Simulation summary

VTaO4 (010) surface (P21/c), 4.7 Å thick film; MACE-MPA-0 (machine-learned potential); surface energy 1.0 J/m²
YFe4Sn6 (001) surface (I-42m), 14.1 Å thick film; r²SCAN; surface energy 0.7 J/m²
scheelite-type BaMoO4 (001) surface (I41/a), 9.5 Å thick film; MACE-MPA-0 (machine-learned potential); surface energy 0.4 J/m²
BaH4O2Br2 (001) surface (C2/c), 7.6 Å thick film; HSE06; surface energy 0.1 J/m²
TaNiSi (P-62m), (10-10) surface, 10.6 Å film; HISS (remark: doubtful: it includes the strain energy of another functional's geometry); surface energy 3.1 J/m²
ordered InP0.2As0.8 (100) surface (I4/mmm), 6.0 Å thick film; r2SCAN+SOC (remark: doubtful: it includes the strain energy of another functional's geometry); surface energy 0.7 J/m²
Y5Ru4Ni (110) surface (P4/mmm), 4.8 Å thick film; r²SCAN; surface energy 1.4 J/m²
SrAuP (11-20) surface (P-6m2), 8.5 Å thick film; PBEsol; surface energy 0.9 J/m²
Hf2ZnC (001) surface (Cmcm), 8.9 Å thick film; HSE06 (remark: doubtful: it includes the strain energy of another functional's geometry); surface energy 1.8 J/m²
TiAl12 (Im-3), (001) surface, 11.4 Å film; HSE06 (remark: doubtful: it includes the strain energy of another functional's geometry); surface energy 1.0 J/m²
TiTa2Mo3 (P4/mmm), (110) surface, 9.0 Å film; PET-OMat-S (machine-learned potential); surface energy 2.4 J/m²
V3WCr (001) surface (C2/m), 11.7 Å thick film; N12 (remark: doubtful: it includes the strain energy of another functional's geometry); surface energy 3.2 J/m²